DFT results

Crystal & System & Functional & Remark & Result \\
\hline
OH-terminated α-cristobalite SiO2(101) bearing 4.9 single Si–OH groups per square nanometer & C atom (in C4H13MoN2; bonded to 3 H and N; 1.8 Å above the adsorbate-free surface's top heavy atom; one of 2 alike) of the adsorbed product of the step O-Mo(NMe2)3* → O-MoH(NMe2)2* + MeN=CH2 (earlier: Mo(NMe2)4 binds at O-H and loses NMe2 as HNMe2), surface concentration Γ = 0.61 nm⁻² & HSE06 ΔSCF on r²SCAN+rVV10 geometries & its lab check passed, but had no case like this; not fully relaxed in its magnetic state; the product may have lower forms & C 1s core-electron binding energy (CEBE) from the adsorbate-free substrate's vacuum level on a scale anchored to one measured line 290.84 eV \\
gaseous bis(ethylcyclopentadienyl)magnesium (Mg(EtCp)2) & C atom (bonded to H, 2 C and Mg; C-C 1.42 Å, C-Mg 2.31 Å; one of 4 alike), isolated molecule & PBEsol ΔSCF on r²SCAN+rVV10 geometries & its lab check passed, but lacked some of these elements & C 1s core-electron binding energy (CEBE) relative to vacuum after calibration to a single measured line 289.82 eV; ΔBE(C 1s) vs. gas-phase CH4 (reference C bonded to 4 H) -1.02 eV \\